First-principles data

1. the reaction ZrF4(g) + 4 SiCl4(g) + 8 H2(g) → ZrSi2(s) + 2 SiF2(g) + 16 HCl(g): optB88-vdW//rev-vdW-DF2 (remark: this method missed its lab check, putting depositions too far uphill) E_elec(products) − E_elec(reactants) 15.22 eV, reaction free energy ΔG(T = 200 °C, p_i = 1 bar for each gas) 11.14 eV, reaction free energy ΔG(T = 300 °C, p_i = 1 bar for each gas) 10.30 eV, reaction free energy ΔG(T = 400 °C, p_i = 1 bar for each gas) 9.47 eV
2. free-standing (101) slab of tetragonal (P42/nmc) ZrO2 with 6 cation layers, indexed using lattice constants 3.6 × 3.6 × 5.2 Å, uncoated, 1 V_O and 1 Zr-site Zn per lateral cell of 45 Å², dopants confined to the outermost cation plane: one-shot HSE06 on r²SCAN+rVV10 orbitals and geometries (remark: not checked against measurements; the doped film is only metastable; the k-mesh can miss a band edge) IE (dopant-side face) 7.30 eV, IP (far surface) 7.30 eV, electron affinity of the surface near the dopants 2.38 eV, EA (far face) 2.38 eV, computed electronic band gap (counting any surface states) 4.92 eV
3. Hf on Si's site near the interface of SiO2 on Si0.75Ge0.25(001) strained to Si, 1.4 Å into the amorphous SiO2 from interface 1, at a site bonded to 4 O: HISS (remark: one site in one model; shallow levels aren't counted) q (E_VBM ≤ E_F ≤ E_CBM, Si0.75Ge0.25) 0.00 e
4. surface AlH(CH3)2 splitting into AlH(CH3) and CH3, all adsorbed, on Al/Rh-terminated RhAl(110) precovered with 5.9 Cl per nm², cell cross-section 1.01 nm^2: optB88-vdW//rev-vdW-DF2 (remark: this method puts whole depositions too far uphill; a bond is so stretched that an adsorbate may be little more than its pieces; the layer rearranges into a higher form than its reference, and a lower one may exist; it may split as it lands) Δ_rE for separately adsorbed species -0.09 eV
5. the gas-phase protolysis RhCl3 + PH3 → Rh(PH2)Cl2 + HCl: CCSD(T)//ωB97X-D3(BJ) (remark: the same calculation in ωB97M-V missed its lab check on activation energies; the saddle lies below the separated products; a ground state's spin is unsure; its basis overbinds saddles with such heavy atoms, so the barrier is probably too low) activation enthalpy at 298 K relative to the separated reactants on the singlet surface -86.4 kJ mol⁻¹
6. α-cristobalite SiO2(101) surface with 4.9 single silanol groups per nm², band of the O-H stretch of weakly hydrogen-bonded OH bonded to Al and Si (one mode per cell) at the reacting site before the step Al-O-H* + Hf(NMe2)4 → Al-O-Hf(NMe2)3* + HNMe2 (earlier: AlMe3 monomer binds at O-H and loses Me as CH4, then H2O replaces the grafted group's Me with OH, releasing CH4 (twice)), supercell cross-section 1.6 nm²: DFT-PBEsol bond length averaged over the stretching bonds 0.997 Å
7. dimerized silicon (100)-(2×1) with one Si–H bond per dimer atom, reaction Si-H* + LaCp3 → Si-La(C5H5)2* + CpH (ligand exchange on a hydrogen-ended surface), slab area 1.18 nm² per cell: r²SCAN+rVV10 Δμ_⊥ per cell (TS minus unreacted surface, positive toward vacuum) 0.33 e Å, shift in the cell's dipole toward the vacuum after the step and purge of any gaseous product, referenced to the pre-step surface 0.44 e Å
8. a (001) superlattice of anatase TiO2 and HfO2, 2 and 1 cation planes in turn, stress-free, space group C2/c: DD-PBE0 on r²SCAN+rVV10 geometries (remark: not checked against measurements) computed electronic band gap 4.00 eV
9. hydroxylated (0001) surface of α-Al2O3 with a bridging OH density of 15.3 nm⁻², C atom (in C9H24N3Zr; bonded to 3 H and N; one of 3 alike) of the adsorbed product of the step O-H* + Zr(NEtMe)4 → O-Zr(NEtMe)3* + HNEtMe, surface concentration Γ = 0.73 nm⁻²: r²SCAN on r²SCAN+rVV10 geometries (remark: the product may have lower forms) ground-state partial charge on C from Bader analysis 0.37 e, final-state Bader charge of C, including the core-hole charge -0.76 e, Bader electron gain ΔN of the adsorbate in response to core ionization (overestimates the transferred charge) 0.11, max–min spread in initial-state C 1s chemical shifts among like atoms 0.28 eV
10. Al5Mo (No. 167), vacancy-N pair (Va_{Mo}–N_{i}): DFT-PBEsol (remark: not checked against measurements; probably only metastable against splitting into two defects) relative formation energy of N (most stable site = 0) under extreme Al-rich conditions, at which a native defect forms at no energy cost 0.63 eV, relative formation energy of N (most stable site = 0) under extreme Mo-rich conditions, at which a native defect forms at no energy cost 3.20 eV, ΔE_f relative to the most stable N site (midpoint chemical potentials) 1.91 eV
11. Cl-doped amorphous In-Zn-O (one Cl_O, In:Zn = 2:1), avg. over sites: DD-PBE0 (remark: a learned potential made the glass; not checked against measurements; the sites that gave a value needn't be typical; some of the neutral vacancies are shallow in r2SCAN, and may ionise in a larger cell) Fermi level, counted upwards from the conduction band minimum, at which the ion takes two electrons and parts into a neutral O vacancy and a distant ion (charge +1) 0.56 eV
12. amorphous In-Ga-Zn oxide (In:Ga:Zn = 3:1:2), O atom (bonded to 1 In, 1 Ga and 2 Zn; 3.45 Å from the defect) at an O vacancy with one H 2.3 Å away (charge -1; as H on metal; the missing O was bonded to 3 In and 1 Ga; the metals nearest to the vacant site are Ga at 1.8 Å, In at 2.1 Å, In at 2.3 Å, In at 2.7 Å and Zn at 3.0 Å): DFT-r2SCAN (remark: such values missed their lab check; a learned potential made the glass; the structure isn't a minimum in HSE06; it may ionize in a larger cell; metals trap two of the electrons, and in HSE06 such forms are almost never as stable as charge +1) C_Q(¹⁷O) -2.41 MHz, electric field gradient asymmetry parameter 0.42
13. Sn-doped cubic BN (F-43m) with 1.56% of the B sites substituted (1.3×10²¹ cm⁻³), neutral dopants in a periodic supercell, undoped r2SCAN lattice parameters, without SOC: HSE06 on r²SCAN geometries (remark: this method missed its lab check) computed E_g(doped) − E_g(undoped), taken between host-like band edges -0.144 eV
14. germanium (100) surface (2×1) whose dimers each carry one hydrogen atom and one OH group, with all the groups on the same side of the row, Cl atom (in Cl3Zr; bonded to Zr; one of 3 alike) of the adsorbed product of the step O-H* + ZrCl4 → O-ZrCl3* + HCl, surface concentration Γ = 0.78 nm⁻²: r²SCAN on r²SCAN+rVV10 geometries (remark: the product may have lower forms) ground-state partial charge on Cl from Bader analysis -0.69 e, final-state Bader charge of Cl, including the core-hole charge 0.01 e, Bader electron gain ΔN of the adsorbate in response to core ionization (overestimates the transferred charge) 0.17, max–min spread in initial-state Cl 2p3/2 chemical shifts among like atoms 0.16 eV
15. the gas-phase protolysis HfI4 + CH3CH2OH → Hf(CH3CH2O)I3 + HI: ωB97X-D3(BJ) length of the reacting Hf–I bond in the first reactant 2.64 Å, MBO of the reacting Hf–I bond in reactant 1 1.26, Hirshfeld charge of Hf in the first reactant 0.39 e, d(H–O) of the reacting bond in the second reactant 0.96 Å, Mayer bond order (MBO) of the reactive H–O bond in the second reactant 0.98
16. interstitial H in amorphous In-Hf oxide (In:Hf = 5:1), charge -1, as a hydroxyl whose O is bonded to Hf at 2.19 Å, In at 2.20 Å, In at 2.46 Å, with the next O 1.58 Å from H: DFT-r2SCAN (remark: a learned potential made the glass; this method's wavenumbers just missed their lab check) harmonic O–H bond-stretching wavenumber 2805 1/cm, R_O-H 1.009 Å, net Bader charge of H 0.63 e
17. the reaction WO2Cl2* → WOCl2* + O* on Si-terminated tetragonal WSi2(112) precovered with 8.0 Cl per nm², 1.24 nm² cell: harmonic transition-state theory on optB88-vdW//rev-vdW-DF2 (remark: the same calculation in rev-vdW-DF2 missed its lab check on clean surfaces' barriers; the surface itself rearranges; the layer rearranges into a higher form than its reference, and a lower one may exist; an adsorbed state may be short-lived; the layer has a lower arrangement that the search missed; may include a further rebuilding of the surface; may be too fast, as any rise to the separated fragments isn't counted) decadic logarithm of the forward rate coefficient in s⁻¹ at 200 °C 5.0, decadic logarithm of the forward rate coefficient in s⁻¹ at 300 °C 6.4, decadic logarithm of the forward rate coefficient in s⁻¹ at 400 °C 7.4
18. zinc-blende aluminum monophosphide (No. 216), Br replacing P, under the most favourable growth conditions for the dopant, Δμ_Br = -1.67 eV and Δμ_P = -1.49 eV relative to the elemental phases: r²SCAN with HSE06 band edges (remark: not checked against measurements) formation energy at the VBM for charge state +2 -1.00 eV, formation energy at the VBM for charge state +1 0.90 eV, formation energy at the VBM for charge state 0 3.01 eV, formation energy (E_F = E_g/2) 1.29 eV
19. the reaction WCl5(g) + 5/2 SiH4(g) → W(s) + 5/2 SiCl2(g) + 5 H2(g): ωB97M-V with measured sublimation enthalpies (remark: this method missed its lab check) reaction enthalpy at 298 K -0.64 eV
20. hafnium zirconate (No. 7), Ta-C pair (Ta_{Hf}–C_{O}), polar orthorhombic phase, Hf and Zr in alternate (001) planes, charge +3, at a 3-fold site of O, C1 symmetry, local vibrational mode: the only one: DFT-r2SCAN (remark: its lab check passed, but had no case like this) wave number within the harmonic approximation 961 1/cm, harmonic frequency with ¹³C substituted for ¹²C at the defect C atom 930 1/cm
21. As dangling bond (backed by two Ga and one Al) with added NH2 near the interface of Al2O3 on As-terminated GaAs(001), depth 1.0 Å in GaAs from interface 2, between its lower As-terminated (001) face and Al2O3: HISS (remark: one site in one model; one charge is only metastable; a lower structure may be missing; the passivant also bonds to other atoms; includes a wider rearrangement of the stack; the same calculation in HSE06 missed its lab check) ε(+2/0) − E_VBM, GaAs -0.68 eV, ε(+1/0) − E_VBM, GaAs -1.50 eV
22. CH4 on an otherwise clean Nb(110) surface, molecular adsorption, coverage 0.81 nm⁻²: r²SCAN+rVV10 sum of the net atomic Bader charges over the adsorbate -0.06 e, ΔWF on adsorption -0.25 eV
23. m-hafnium dioxide, Cu-Ca pair (Cu_{i}–Ca_{Hf}), lowest-energy configuration for each charge state: DFT-HSE06 (remark: the supercell may bias an open shell's anisotropy; not checked against measurements) CTL (+1/0) referenced to the valence band edge, cell volume changed hydrostatically by -1.5% 1.093 eV, CTL (+1/0) referenced to the valence band edge, cell volume changed hydrostatically by +1.5% 1.095 eV, thermodynamic transition level ε(+1/0) relative to the valence band maximum under -2% biaxial strain in the (001) plane 1.158 eV, thermodynamic transition level ε(+1/0) relative to the valence band maximum under +2% biaxial strain in the (001) plane 1.079 eV, defect level E(+1/0) − E_v, uniaxially stressed along [100] to -1% strain 1.097 eV, defect level E(+1/0) − E_v, uniaxially stressed along [100] to +1% strain 1.080 eV
24. non-crystalline In–Ga–Zn oxide with [In]:[Ga]:[Zn] = 3:2:1, Ga atom (bonded to 5 O; to 4 O without the defect; 3.76 Å from the defect) at interstitial H (charge -1; as H on metal; nearest metals Zn at 1.7 Å, In at 1.8 Å, In at 2.6 Å, In at 3.3 Å and Ga at 3.7 Å): DFT-r2SCAN (remark: such values missed their lab check; a learned potential made the glass; usually not the lowest form at this charge; the sign means little, as η is near 1) ⁷¹Ga quadrupole coupling constant (C_Q) -17.6 MHz, electric field gradient asymmetry parameter 0.97
25. reaction [RhCl2(H2O)4]⁺ + Cl⁻ ⇌ [RhCl3(H2O)3] + H2O in aqueous solution: LC-ωPBE-D3(BJ)/SMD//B3LYP-D4 with no outer waters (remark: the same calculation in ωB97M-V/SMD missed its lab check; the method's mean absolute error on like measurements is 10.4 log units) log₁₀ K_bind (25 °C) 10.5
26. gas-phase dissociative ionization e⁻ + BMe2(CH2SiMe3) → BMe(CH2SiMe3) + CH3⁺ + 2 e⁻: CCSD(T)//ωB97X-D3(BJ) (remark: not checked against measurements) thermochemical threshold at 0 K 14.20 eV
27. Ru2Al3 (No. 139), B at a vacancy trap on the Ru sublattice, B with 4 Ru and 1 Al neighbors, one Al leaving its site to form the antisite Al_Ru: r²SCAN+rVV10 on rescaled r²SCAN geometries (remark: not checked against measurements) vacancy trapping energy of interstitial boron neglecting zero-point energy (positive when trapping is favorable) 1.38 eV, zero-point-corrected vacancy binding energy E_bind of interstitial B (ZPE from r2SCAN, positive when binding is favorable) 1.41 eV
28. MoH2Cp2 adsorbed on Mo(110): r²SCAN+rVV10//rev-vdW-DF2 (remark: the same calculation in rev-vdW-DF2 missed its lab check on binding energies; an adsorbate's ring lies on the surface, and has nearly left its metal; some starts fell apart, so it may be short-lived) harmonic Gibbs free energy of adsorption at 10 Pa and 200 °C -3.82 eV, harmonic Gibbs free energy of adsorption at 10 Pa and 300 °C -3.53 eV, harmonic Gibbs free energy of adsorption at 10 Pa and 400 °C -3.26 eV
29. disilicon dinitride oxide (No. 36), O-on-N antisite, net magnetization 0 μB (q = +1), 1 μB (q = 0): DFT-r2SCAN (remark: one charge is never the lowest (negative U); from an extrapolated curve; such values missed their lab check) ΔE_rel at q = 0, initial geometry q = +1 3.16 eV
30. InAlP2:C (P-4m2, 12.5% of In sites, [C] = 1.4×10²¹ cm⁻³), ordered alloy host, neutral dopants in a periodic supercell, lattice fixed at undoped r2SCAN values, C_s site, without spin-orbit coupling: LAK on r²SCAN geometries (remark: not checked against measurements; another form is close in energy, and other methods may prefer it) computed first moment of the majority-spin C p-derived in-gap band, measured from the VBM 0.42 eV, computed bottom of the C p in-gap level in the majority-spin channel, referenced to the valence band maximum 0.27 eV, computed top of the spin-majority C p states within the gap relative to the valence band maximum 0.56 eV, occupancy of the majority-spin C p level in the band gap 100 %, majority-spin C p gap-level weight on C 30 %
31. zinc-blende ZnS (No. 216), P replacing S, each chemical potential set to the energy per atom of the pure element: rev-vdW-DF2 with HSE06 band edges (remark: not checked against measurements) formation energy (E_F = E_g/2) 1.91 eV, stable charge state q at midgap E_F -1 e
32. cyclo[CCCHCHCH] adsorbed on Pt(111): RPBE//rev-vdW-DF2 (remark: the same calculation in rev-vdW-DF2 missed its lab check) E_form using CH4 gas and H2 gas as references 7.85 eV